Computed values

1. Al1 Ga1 N3 Sc1 (No. 156): GGA-PBEsol E_form -1.16 eV per atom
2. As2 Ga1 In2 Sb1 (No. 119): PET-OMat-S (machine-learned potential) E_form -0.18 eV per atom
3. L12-ordered Au3Cu: r2SCAN meta-GGA E_form -0.03 eV per atom [experimental value: Au3Cu (phase not stated): formation enthalpy -16.1 kJ/mol (298 K)]
4. CaSnN2 (R-3m): PET-MAD-S 1.6 (machine-learned potential) E_form -0.04 eV per atom
5. Ca1 Cd2 P2 (No. 164): PET-MAD-S 1.6 (machine-learned potential) E_form -0.73 eV per atom
6. Cd1 Ti2 (No. 139): PET-OMAD-S (machine-learned potential) E_form -0.11 eV per atom
7. Ag2 Au1 In1 (No. 156): DFT-LDA E_form 0.00 eV per atom
8. B1 C1 Nb1 V1 (No. 160): PW91 (remark: doubtful: it includes the strain energy of another functional's geometry) E_form -0.53 eV per atom
9. rock-salt TiN (Fm-3m): r2SCAN meta-GGA E_form -1.95 eV per atom [experimental value: formation enthalpy -334.4 kJ/mol (298 K)]
10. In1 N2 Sc1 (No. 156): MS2 (remark: doubtful: it includes the strain energy of another functional's geometry) E_form -0.83 eV per atom
11. Al1 Ga2 N1 P2 (No. 44): SevenNet-l3i5 (machine-learned potential) E_form -0.43 eV per atom
12. Al1 In1 P2 (No. 156): rSCAN E_form -0.55 eV per atom